Within DFT-r2SCAN, TiNb2O3 in P4/mmm, #123 is found to have an E_form of -2.41 eV per atom.
Within DFT-r2SCAN, KBiF6 in R-3, #148 is found to have an E_form of -2.39 eV per atom.
Within DFT-r2SCAN, BaMgS4 in P4/nbm, #125 is found to have an E_form of -1.23 eV per atom.
Within DFT-r2SCAN, FeOs in Pm-3m, #221 is found to have an E_form of 0.14 eV per atom.
Y3Ir3SiP2 in P-62m, #189 was studied in DFT-r2SCAN, where its E_form equals -1.28 eV per atom.
Within r2SCAN+rVV10, NaTlBi2 in P4/mmm, #123 is found to have an E_form of -0.18 eV per atom.
Within DFT-r2SCAN, Hf2Ge in I4/mcm, #140 is found to have an E_form of -0.72 eV per atom.
Within r2SCAN+rVV10, TaO2I in Cmcm is found to have an E_form of -2.32 eV per atom.
RhSn in Pnma, #62 was studied in DFT-r2SCAN, where its E_form equals -0.49 eV per atom.
Cd2P2Se6 in R-3 was studied in r2SCAN+rVV10, where its E_form equals -0.41 eV per atom.
YPaAl2C3 in Cm, #8 was studied in DFT-r2SCAN, where its E_form equals -0.48 eV per atom.
LiRaF3 in R-3m was studied in r2SCAN+rVV10, where its E_form equals -3.78 eV per atom.
Within DFT-r2SCAN, PdCu4Al2 in R-3m is found to have an E_form of -0.33 eV per atom.
Within r2SCAN+rVV10, Ca7Zn4Ga4 in Imm2, #44 is found to have an E_form of -0.40 eV per atom.
PbBi2O4 in I4/mmm, #139 was studied in r2SCAN+rVV10, where its E_form equals -1.14 eV per atom.
Within DFT-PBEsol, LaAgAl2 in R-3m, #166 is found to have an E_form of -0.44 eV per atom.